DFT (PBEsol) run on CuGaSi2O6 in R3, +1% biaxial strain in the (0001) plane finished: ΔE vs. the undeformed cell = 2.414 meV per atom, mean in-plane stress (negative in compression) = 5.026 GPa
DFT (PBEsol) run on ThBi in R3̄m, uniaxially strained by +2% along [0001], zero transverse strain (remark: doubtful) finished: ΔE vs. the undeformed cell = 4.889 meV per atom
PET-MAD-S 1.6 (machine-learned potential) run on Na₄Cd₄P₂BiSb in Pm, sheared by +3.38% between the [100] and [010] axes finished: ΔE vs. the undeformed cell = 2.058 meV per atom, stress in shear = 0.747 GPa
r2SCAN meta-GGA run on YScTaNbO8 in P2, +3% uniaxial strain along [100], other dimensions held finished: ΔE vs. the undeformed cell = 9.292 meV per atom, stress along the uniaxial loading direction (positive for tension) = 8.481 GPa
DFT (PBEsol) run on K2SI3Br3 in Fmm2, +2.4% biaxial strain in the (001) plane finished: ΔE vs. the undeformed cell = 1.655 meV per atom, mean in-plane stress (negative in compression) = 0.302 GPa
PET-MAD-S 1.6 (machine-learned potential) run on CaMgPH in R3̄m, -1% (0001) biaxial strain finished: ΔE vs. the undeformed cell = 1.489 meV per atom, mean in-plane stress (negative in compression) = -1.295 GPa
PET-OMat-S+D3(BJ) (machine-learned potential) run on Ge₂TeS₃ in C2, uniaxial strain ∥ [010]: -1% finished: ΔE vs. the undeformed cell = 0.179 meV per atom, stress along the uniaxial loading direction (positive for tension) = -0.220 GPa
DFT (PBEsol) run on CdSnO3 in R-3c, +2% biaxial strain in the (0001) plane (remark: doubtful: two programs disagree under PBEsol) finished: ΔE vs. the undeformed cell = 9.945 meV per atom